According to AFQMC on the volume (against r²SCAN), rhombohedral LuZrO3F in R-3m has a relative AFQMC correction to the equilibrium volume of 0.5 %.

According to AFQMC on the volume (against r²SCAN), monoclinic zinc pyroarsenate (Zn2As2O7) in C2/m has a relative AFQMC correction to the equilibrium volume of 0.1 %.

At the AFQMC on the volume (against r²SCAN) level, body-centered orthorhombic beryllium dihydride shows a relative AFQMC correction to the equilibrium volume of -0.8 %.

At the AFQMC on the volume (against r²SCAN) level, tetragonal ThTiO4 in I41/a shows a relative AFQMC correction to the equilibrium volume of -0.1 %.

At the AFQMC on the volume (against r²SCAN) level, rhombohedral MgW2N4 in R-3m shows a relative AFQMC correction to the equilibrium volume of -0.7 %.